DFT results

LAK + Boltzmann transport with a constant mean free path gives monoclinic Ba3Cd2As4 (C2/m) (r2SCAN-optimized geometry with lattice parameters b < c < a) (remark: the same calculation in r2SCAN missed its lab check; without dispersion, so weakly bound layers or chains may lie too far apart; its Fermi surface is small, so slight doping could change this greatly; it has a gap, or nearly one, in some functional, so may be no metal; a component's sign depends on the scattering that is assumed; so anisotropic that a polycrystal's value can lie far from the mean) an ordinary R_H at 295 K (low-field limit, directional average, negative if electron-like) of 447 ×10⁻¹⁰ m³/C.
LAK gives the La_Hf substitutional defect in the Ti3AlC(001)/m-HfO2(001)/Ti3AlC(001) heterostructure (2.8 Å from the outermost electrode plane at interface 1, site bonded to 6 O, 7.5×10¹³ cm⁻²) (remark: one site in one model; only its sign was checked against measurements) a change in the barrier to electrons at the gate electrode (positive when the effective work function goes up) of 0.15 eV.
r²SCAN+rVV10 predicts that the band of the bend of OH bonded to two Hf (the 3rd highest in wavenumber of 3 such; one mode per cell) at the reacting site after the step O-H* + MoO2Cl2 → O-MoO2Cl* + HCl on hydroxylated monoclinic HfO2(-111), with 2.3 terminal OH and 2.3 bridging OH per nm² (1.3 nm² cell) (remark: such values missed their lab check in r2SCAN+rVV10; the product may have lower forms) has a harmonic frequency ω of 592 1/cm and a harmonic wavenumber after deuteration (H → D) of 444 1/cm.
r²SCAN-D4//ωB97X-D3(BJ) predicts that the dissociative attachment process e + MoO2ClBr → O⁻ + MoOClBr in the gas phase (remark: not checked against measurements) has a thermochemical onset at 0 K of 4.90 eV.
PBE0-D3(BJ) predicts that the gas-phase reaction WCp2H2 → WCp2H + H (remark: not checked against measurements) has a bond dissociation energy at 298 K (as an enthalpy) of 299.1 kJ mol⁻¹ and a reaction entropy at 298 K and 1 bar of 126 J/(mol K).
rev-vdW-DF2 predicts that the reaction MoBr4* + SiH3* → MoBr3* + SiH3Br* on Si-terminated tetragonal MoSi2(112) (remark: this method puts whole depositions too far uphill) has a reaction energy relative to isolated adsorbed species, without coadsorbate interactions of -0.82 eV.
ωB97M-V/SMD//B3LYP-D4 predicts that the aqueous oxidation of the Si-Ge bond of Si(GeH3)(OH)2-GeH3 (a cluster model of SiGe) by peracetic acid with HF (stepwise oxidation by 1 molar preassociated etchant with 3 added explicit waters) (remark: this method missed its lab check) has an E_el(reactant complex) − E_el(separated reactants) of -51.2 kJ mol⁻¹, an electronic energy ΔE of transition state 1 (hydrogen transfer and Si–O bond formation) referenced to the free reactants of 2.0 kJ mol⁻¹, an adduct-intermediate electronic energy measured from the reactants at infinite separation of -5.5 kJ mol⁻¹, an electronic energy of the second transition state relative to the separated reactants (Ge-O forms, Si-Ge breaks and O-O breaks) of 15.0 kJ/mol and a ΔE_elec of the product complex vs. separated reactants of -547.4 kJ mol⁻¹.
r²SCAN+rVV10 gives an m-Hf0.5Zr0.5O2 (100) slab in vacuum (P21/c, 6 cation layers) (alternately stacked hafnium and zirconium planes, uncoated) (remark: not checked against measurements) an E_surf (mean of both faces) of 2.06 J/m^2, a total energy relative to the bulk m-phase (P21/c) of 589.2 meV per cation and a magnitude of the vacuum-level step across the film of 0.00 eV.
HSE06-D3(BJ)//r²SCAN+rVV10 predicts that the reaction SiH2CH3* → SiH* + CH4(g) (elimination from an adsorbed fragment; the group's CH3 leaves with one of its own H atoms) at the two atoms of one dimer (Ge-SiH2CH3 and Ge-H) on otherwise H-covered Ge(001)-2×1 (2.56 nm² cell) (remark: not checked against measurements) has a reaction energy to the separated products of 1.76 eV, a surface reaction energy excluding product desorption of 1.55 eV and a desorption energy E_des (gaseous product) of 0.21 eV.
DD-RSH-CAM predicts that Ga replacing Ti in tetragonal barium titanium oxide (remark: the perfect host is probably unstable at 0 K) has a distance between Ga and its nearest neighbor O in the +1 charge state of 1.85 angstrom, a Ga dopant offset from the lattice site at q = +1 of 0.51 angstrom, a distance between Ga and its nearest neighbor O in the -1 charge state of 1.95 angstrom and a Ga dopant offset from the lattice site at q = -1 of 0.00 angstrom.
r²SCAN gives an In atom (bonded to 6 O; 3.39 Å from the defect) at interstitial H (charge -1; as a hydroxyl; nearest metals In at 2.5 Å, Zn at 2.6 Å, In at 2.6 Å, Ga at 2.8 Å and Zn at 2.8 Å) in amorphous InGaZnO4 (cooled at 3 K/ps) (remark: such values missed their lab check, which had only other elements; a learned potential made the glass; it may ionize in a larger cell; metals trap two of the electrons, and in HSE06 such forms are almost never as stable as charge +1; the sign means little, as η is near 1) a ¹¹⁵In nuclear quadrupole coupling constant (C_Q) of -152 MHz and a quadrupolar asymmetry parameter η_Q of 0.91.
r²SCAN+rVV10 predicts that Pt(MeCp)Me3 adsorbed on bare TiN(111), ending in Ti (coverage 1.08 per nm², reacted: split into PtC7H10 (on Ti) and 2 × CH3 (on Ti), 4 Pt-C bonds opened) (remark: this method missed its lab check; the slab's magnetism is unchecked; the slab's magnetism is probably much exaggerated; other products may be lower) has a reactive chemisorption energy, gas-phase reference (negative = exothermic) of -7.39 eV.
one-shot HSE06 on r²SCAN+rVV10 orbitals and geometries predicts that a substrate-free brookite-type TiO2 film ((001) orientation, 6 cation layers) (H2O adsorbed on both surfaces at 5 per 50 Å² each, indexed to lattice parameters 9.2, 5.4 and 5.1 Å) (remark: not checked against measurements; these methods wrongly put other TiO2 phases below rutile) has an energy with respect to bulk rutile (P42/mnm) and gas-phase H2O at 0 K of -112.6 meV per cation and a bulk transformation energy from rutile (P42/mnm) to the polymorph from which the slab was cut of -42.7 meV per cation.
ωB97M-V without VV10//ωB97X-D3(BJ) gives gaseous W(O)H2 (name: dihydridooxotungsten) a molecular dipole moment of 1.85 D.
ωB97M-V//ωB97X-D3(BJ) predicts that the gas-phase dissociative ionization e⁻ + HNsBu2 → CH3CHNHCH(CH3)CH2CH3⁺ + C2H5 + 2 e⁻ (parent molecule: di-sec-butylamine) has a thermochemical onset at 0 K of 8.38 eV.
rev-vdW-DF2 predicts that the Si-terminated C49-TiSi2(021) slab (cell edges a < c < b) with adsorbed TiI3 has a shortest Ti-Si distance (adsorbate Ti, surface Si) of 2.46 angstrom, a minimum Ti(ads)-Ti(surf) bond distance of 3.06 angstrom, a shortest I-Ti distance (adsorbate I, surface Ti) of 3.07 angstrom and a d_max(Ti-I) within the adsorbate of 2.78 angstrom.